DFT results

| crystal | symmetry | case | functional | remark | result | experiment |
|---|---|---|---|---|---|---|
| Ta5Ru | C2/m | +3% strain along the [010] axis, no transverse cell relaxation | PET-OMat-S (machine-learned potential) | - | lowest optical phonon at the zone centre (negative if imaginary) 106.5 cm⁻¹ | - |
| Ta7Cr | Cmmm | - | hybrid DFT (HSE06) | - | lowest optical phonon at the zone centre (negative if imaginary) 78.30 cm⁻¹ | - |
| MgTiTeO6 | P312 | - | DFT (r2SCAN) | - | lowest optical phonon at the zone centre (negative if imaginary) 89.88 cm⁻¹; mean electronic relative permittivity 4.197; long-wavelength refractive index (mean over directions) 2.049; birefringence (extraordinary less ordinary index) -0.369 | - |
| AgAsSnS4 | Imma | - | PET-OMAD-S (machine-learned potential) | - | lowest optical phonon at the zone centre (negative if imaginary) 25.68 cm⁻¹ | - |
| ordered In0.25Ga0.5Al0.25Sb | I-4 | - | PET-OMat-S+D3(BJ) (machine-learned potential) | - | lowest optical phonon at the zone centre (negative if imaginary) 43.45 cm⁻¹ | - |
| RuPdSi2 | Pmc21 | - | PET-OMat-S (machine-learned potential) | - | lowest optical phonon at the zone centre (negative if imaginary) 106.7 cm⁻¹ | - |
| Zr3C2 | P-3m1 | -1.5% equibiaxial strain in (11-20) | DFT (r2SCAN) | - | lowest optical phonon at the zone centre (negative if imaginary) 122.3 cm⁻¹ | - |
| NbTiSSe3 | P3m1 | - | rVV10 | - | lowest optical phonon at the zone centre (negative if imaginary) 20.73 cm⁻¹ | - |
| Pb3S2Se | C2/c | -2.4% biaxial strain in the (001) plane, other dimensions held | DFT (PBEsol) | - | lowest optical phonon at the zone centre (negative if imaginary) 49.94 cm⁻¹ | - |
| GaAl2P2As | Imm2 | - | DFT (PBEsol) | - | lowest optical phonon at the zone centre (negative if imaginary) 89.22 cm⁻¹; mean lattice thermal conductivity at 300 K 32.88 W/(m K); mean lattice thermal conductivity at 300 K with a single isotope of each element 33.36 W/(m K) | - |
| WRh | Pmma | - | PET-OMat-S (machine-learned potential) | - | lowest optical phonon at the zone centre (negative if imaginary) 87.24 cm⁻¹ | - |
| LaYBi2 | R-3m | (10-10)-plane biaxial strain: +1%, cell clamped out of plane | DFT (r2SCAN) | - | lowest optical phonon at the zone centre (negative if imaginary) 79.09 cm⁻¹ | - |
| Si4As7N | R3 | - | DFT (PBEsol) | - | lowest optical phonon at the zone centre (negative if imaginary) 94.02 cm⁻¹ | - |
| Nb (columbium) | Fddd | (010)-plane biaxial strain: +1.5%, cell clamped out of plane | GFN1-xTB (tight binding) | doubtful: it relaxed to a cell whose proportions differ from the given one's by over 8% | lowest optical phonon at the zone centre (negative if imaginary) 36.44 cm⁻¹ | - |
| ZrW2N3 | Cm | - | DFT (PBEsol) | - | lowest optical phonon at the zone centre (negative if imaginary) 160.9 cm⁻¹; electron-phonon coupling constant λ 0.649; electrons' mean free path at 300 K 4.372 nm | - |
| Sn2OF2 | C2/m | - | r2SCAN+rVV10 | - | lowest optical phonon at the zone centre (negative if imaginary) 44.26 cm⁻¹ | - |
| Al2ZrO5 | Cmcm | - | rigid-ion Morse (force field) | - | lowest optical phonon at the zone centre (negative if imaginary) 105.1 cm⁻¹ | - |
| Ba2Cu2CoO2S2 | I4/mmm | at 12 GPa | PET-OMat-S (machine-learned potential) | doubtful: it relaxed to a cell whose proportions differ from the given one's by over 8% | lowest optical phonon at the zone centre (negative if imaginary) 71.86 cm⁻¹ | - |
| CdGa2Se2 | R-3m | - | DFT (r2SCAN) | - | lowest optical phonon at the zone centre (negative if imaginary) 11.45 cm⁻¹ | - |
| cinnabar (mercury(II) sulfide) | - | - | PET-OMAD-S+D3(BJ) (machine-learned potential) | - | lowest optical phonon at the zone centre (negative if imaginary) 36.19 cm⁻¹ | - |
| SrPb5Se6 | C2/m | - | PET-OMat-S (machine-learned potential) | - | lowest optical phonon at the zone centre (negative if imaginary) 39.28 cm⁻¹ | - |
| GaMoO4F | P4/nmm | at a pressure of 4 GPa | hybrid DFT (HSE06) | - | lowest optical phonon at the zone centre (negative if imaginary) -91.54 cm⁻¹ | - |
| BaSrSn | F-43m | - | DFT (PBEsol) | - | lowest optical phonon at the zone centre (negative if imaginary) 93.46 cm⁻¹; mean lattice thermal conductivity at 300 K 1.901 W/(m K); mean lattice thermal conductivity at 300 K with a single isotope of each element 1.915 W/(m K) | - |
| ZrS3 (zirconium trisulphide) | P21/m | +1.5% axial strain in the [010] direction | PET-OMat-S+D3(BJ) (machine-learned potential) | - | lowest optical phonon at the zone centre (negative if imaginary) 74.57 cm⁻¹ | - |
| ZrO2 (zirconium oxide) | P42/nmc | [100], [001] shear strain component = +4.5% | r2SCAN+D3(BJ) | - | lowest optical phonon at the zone centre (negative if imaginary) 120.3 cm⁻¹; mean electronic relative permittivity 5.070; long-wavelength refractive index (mean over directions) 2.252 | ZrO2 (tetragonal, P42/nmc): refractive index = 2.05 (film, visible region, approximate); unstrained ZrO2 (tetragonal, P42/nmc): electronic permittivity = 4.9 (orientation average) |
| ordered Mg0.5Zn0.5In2O4 | F-43m | -0.75% axial strain in the [111] direction | DFT (PBEsol) | - | lowest optical phonon at the zone centre (negative if imaginary) 77.78 cm⁻¹; mean lattice thermal conductivity at 300 K 16.84 W/(m K); lattice thermal conductivity across the c axis at 300 K 16.89 W/(m K); lattice thermal conductivity along the c axis at 300 K 16.72 W/(m K); mean lattice thermal conductivity at 300 K with a single isotope of each element 16.93 W/(m K) | - |
| CaInFeF6 | P3m1 | - | hybrid DFT (HSE06) | - | lowest optical phonon at the zone centre (negative if imaginary) -116.7 cm⁻¹ | - |
| AlBP2 | R3m | +1% axial strain in the [0001] direction | PET-OMat-S (machine-learned potential) | - | lowest optical phonon at the zone centre (negative if imaginary) 154.2 cm⁻¹; mean lattice thermal conductivity at 300 K 60.74 W/(m K); lattice thermal conductivity across the c axis at 300 K 57.70 W/(m K); lattice thermal conductivity along the c axis at 300 K 66.82 W/(m K); mean lattice thermal conductivity at 300 K with a single isotope of each element 61.51 W/(m K) | - |
| MnAl (manganese aluminum) | Pm-3m | +1.6% equibiaxial strain in (110) | DFT (PBEsol) | - | lowest optical phonon at the zone centre (negative if imaginary) 316.1 cm⁻¹ | - |
| ZrN (zirconium(III) nitride) | P-62m | - | SevenNet-0 (machine-learned potential) | - | lowest optical phonon at the zone centre (negative if imaginary) 109.6 cm⁻¹ | - |
| CaMoSe4 | I41/a | lattice fixed to that of SrMoSe4 | DFT (r2SCAN) | - | lowest optical phonon at the zone centre (negative if imaginary) 22.52 cm⁻¹ | - |
| Ti3VAl2C2 | P3m1 | - | hybrid DFT (HSE06) | - | lowest optical phonon at the zone centre (negative if imaginary) 105.8 cm⁻¹ | - |